Calculated properties

a free-standing (100) film of 6 cation layers cut from monoclinic (P21/c) Hf0.5Zr0.5O2, Hf and Zr in alternate planes, in-plane lattice relaxed, with areas as cut, bare by HSE06 on r2SCAN+rVV10 geometries (remark: not checked against measurements; the k-mesh can miss a band edge) → electron affinity from the bulk CBM, averaged over both surfaces 3.23 eV
heavily tantalum-doped SnO2 (P42/mnm) with 2.08% tin-site substitution (5.7×10²⁰ cm⁻³), without spin-orbit coupling, periodic arrangement of neutral dopant atoms, undoped bulk r2SCAN cell dimensions by LAK on r2SCAN geometries (remark: not checked against measurements) → mean energy of the second-lowest Ta d level in the conduction band (above the valence band edge) 4.52 eV, bottom of the second-lowest Ta d level in the conduction band (above the valence band edge) 4.27 eV, top of the second-lowest Ta d level in the conduction band (above the valence band edge) 4.65 eV, filling of the second-lowest Ta d level in the conduction band 0.0 %, share on Ta of the second-lowest Ta d level in the conduction band 61 %